AgMgF6 in No. 2 by r²SCAN → net magnetic moment 0.00 μB/atom
SrPd4Sb12 in Im-3 by r2SCAN+rVV10 → bulk modulus 80 GPa
AgCu2MnS4 in No. 121 by r²SCAN → resistivity times mean free path along worst axis 25.0 ×10⁻¹⁶ Ω m², spin polarisation of current 100 %
YSc2Ni in Immm by r²SCAN → formation energy -0.17 eV/atom
ScAgSn in No. 189 by r²SCAN → mean interband ε2 from 800 to 2500 nm 25
Ti3Fe2Ni in P4/mmm by r²SCAN → bulk modulus 145 GPa
NbRhIr4 in No. 65 by r²SCAN → electrons per atom (filled shells, Nb 4d) 4.1, band centre from the Fermi level (filled shells, Nb 4d) -3.49 eV, electrons per atom (filled shells, Rh 4d) 8.2, band centre from the Fermi level (filled shells, Rh 4d) -3.32 eV, electrons per atom (filled shells, Ir 5d) 7.9, band centre from the Fermi level (filled shells, Ir 5d) -3.51 eV
W2Cr in No. 139 by r²SCAN → colour CIELAB (L*) 80, colour CIELAB (a*) 2, colour CIELAB (b*) -2, colour CIELAB (C*) 3
Ti2Ru5B4 in No. 55 by r²SCAN → mean Bader basin volume (Ti) 9.2 Å³, mean Bader basin volume (Ru) 14.7 Å³, mean Bader basin volume (B) 7.5 Å³
NaPbBiS3 in No. 11 by r2SCAN+rVV10 → calculated band gap 1.35 eV
Sn2AsSe in I41/amd by r2SCAN+rVV10 → electrons per atom (filled shells, Sn 5s) 1.7, band centre from the Fermi level (filled shells, Sn 5s) -6.41 eV, electrons per atom (filled shells, Sn 5p) 1.9, electrons per atom (filled shells, As 4s) 1.7, band centre from the Fermi level (filled shells, As 4s) -10.96 eV, electrons per atom (filled shells, As 4p) 3.6
ScMg2HfPd4 in No. 166 by r²SCAN → elastic constant (C11) 178 GPa, elastic constant (C12) 99.8 GPa, elastic constant (C13) 90.3 GPa, elastic constant (C33) 186 GPa, elastic constant (C44) 30.5 GPa, elastic constant (C14) -9.9 GPa